Simulation summary

CaGe₂Zn₃ (space group C2/m) by PET-MAD-S 1.6 (machine-learned potential) -> volume 18.6 Å³/atom
SrMg2PtSi (space group I4mm) by r2SCAN+D3(BJ) -> volume 21.7 Å³/atom